In2O3 (Ia-3) with Hf on 6.25% of the In sites (1.9×10²¹ cm⁻³), periodic array of neutral dopants, site beside 6 O, at the undoped r2SCAN lattice, site symmetry 2, no spin-orbit coupling | TASK on r2SCAN geometries (remark: the same calculation in HSE06 missed its lab check; another form is close in energy, and other methods may prefer it) | calculated bandgap shift upon doping, measured between the host-like band edges: 0.123 eV